r2SCANh run on InGa14SbO24 [P1] finished: calculated band gap with spin-orbit coupling = 2.21 eV, density = 6.02 g/cm³, energy above competing phases = 52 meV/atom
r²SCAN run on FeGd2N3 [No. 71] finished: shear modulus = 113 GPa, Young's modulus = 281 GPa
r²SCAN run on Sn3Ga16Zn5SbAs23 [No. 1] finished: states at Fermi level = 0.16 per eV per atom
r2SCAN+U run on Be5CuO6(101) surface [No. 131] (remark: may be polar) finished: surface energy = 1.65 J/m²
GGA-PBEsol run on Ti5N6 [No. 67] finished: shear modulus = 164 GPa, Young's modulus = 403 GPa
GGA-PBEsol run on Pd5CuLa2S8 [No. 47] finished: net moment = 0.00 μB per atom
r2SCAN+rVV10, without spin-orbit coupling, averaged at 300 K, over all directions run on Cs3HI2 [No. 38] finished: mean hole mass = 10.63 mₑ
r²SCAN run on ThMgCo2 [Pmma] finished: largest atomic moment = 1.80 μB, magnetisation = 0.44 T, size of the spin polarisation at Fermi level = 42 %, lead of parallel spins over the best other order = 5 meV per magnetic atom
r2SCAN, against HSE06's band edges run on AlGa2InAs4 [No. 121], interstitial H (H(i)) finished: defect's donor level, below the conduction-band bottom = 0.49 eV, defect's acceptor level, above the valence-band top = 0.84 eV, defect's deepest level, from the nearer band edge = 0.49 eV, formation energy of interstitial H⁺ at the valence-band top = 1.28 eV
a learned potential, on a structure that the potential relaxed and DFT didn't run on zirconium monogermanide [No. 225] finished: volume by a learned potential, on a structure that it relaxed and DFT didn't = 20.05 Å³ per atom, formation energy by a learned potential, on a structure that it relaxed and DFT didn't = -0.786 eV per atom, energy above rivals by a learned potential, on a structure that it relaxed and DFT didn't = 82 meV per atom
r2SCAN+rVV10 run on UMgO2Cl4 [No. 12] finished: density = 4.16 g/cm³, energy above competing phases = -5 meV/atom, cohesive energy = 4.84 eV/atom
r2SCAN+rVV10 run on GaTi4Zr2CsSi9Te2 [No. 115] finished: bulk modulus = 97 GPa
r²SCAN run on InHg2LiS4 [No. 82] finished: binding energy of a hydrogen-like donor = 14.8 meV, orbital radius of a hydrogen-like donor = 35.7 Å, static permittivity that screens a point charge = 13.7
r²SCAN run on BaMo6O12 [R-3], (0001) surface (remark: on (0001), next to Ba and Mo) finished: energy of H2's fragments side by side in r2SCAN = 0.34 eV
r2SCAN+rVV10 run on NaTeOF5 [P1] finished: bulk modulus = 19 GPa
HSE run on Mo3RbO9 [No. 5] finished: energy of formation = -1.93 eV per atom
HSE run on Ta3AuBi12O28 [No. 1] finished: calculated least direct gap = 2.58 eV, calculated band gap with spin-orbit coupling = 2.43 eV, density = 9.21 g/cm³, energy above competing phases = 26 meV/atom
r²SCAN run on Bi2MnHo3Ca3 [No. 189] finished: shear modulus = 29 GPa, Young's modulus = 70 GPa
r²SCAN run on CdSc3B4Sb2 [No. 164] finished: calculated band gap = 0.00 eV
G0W0 with spin-orbit coupling run on CaHg3Cd3O6(OH)Cl [C2/m] finished: calculated band gap = 2.63 eV
HSE run on GaO2H2F [No. 9] finished: calculated band gap = 5.76 eV
r²SCAN run on Mn2BaAsN(112) surface [No. 63] finished: adsorption energy of whole NH3 in r2SCAN = -0.65 eV
r²SCAN run on Mn4Po3Se [I-42m], (111) surface, no spin (remark: may be polar) finished: surface energy = 0.39 J/m²
r²SCAN run on Sn3Ga16Zn5As24 [No. 3] finished: density = 5.34 g/cm³, energy above competing phases = 19 meV/atom, cohesive energy = 3.11 eV/atom, states at Fermi level = 0.17 per eV per atom
r2SCAN+rVV10 run on Ac10N9H [P4/m] finished: density = 9.58 g/cm³, energy above competing phases = 6 meV/atom, cohesive energy = 5.47 eV/atom, states at Fermi level = 0.22 per eV per atom
r2SCAN+rVV10 run on In4CsAs3S2 [No. 115] finished: calculated least direct gap = 0.69 eV
r²SCAN run on Ni5MnGe3 [No. 193] finished: volume = 12.0 Å³ per atom
DFT-LDA run on Sn2Pd2TiSc(113) surface [No. 115] finished: work function = 4.41 eV
HSE run on lanthanum dimolybdate [No. 1] finished: calculated least direct gap = 4.26 eV, calculated band gap with spin-orbit coupling = 4.25 eV, density = 5.47 g/cm³, energy above competing phases = 36 meV/atom
r²SCAN run on nickel monogermanide [No. 198] finished: shear modulus = 39 GPa, Young's modulus = 109 GPa
RPBE run on NbCoSi [Pnma], slab: large (remark: +3.43 eV on another face) finished: adsorption energy of C less that of O by RPBE = 2.91 eV
r2SCAN+rVV10 run on Al2Be3ZnAg2Te8 [No. 1] finished: shear modulus = 25 GPa, Young's modulus = 65 GPa